SOGGA run on orthorhombic ZrRhPdAg (space group Pmmm) finished: mean density of states in a window of roughly ±0.4 eV centred on EF = 0.311 states/eV per atom